MnFeCo2Pt2Ni2 (space group P4/mmm) | MACE-MPA-0 (machine-learned potential) | volume 12.8 Å³/atom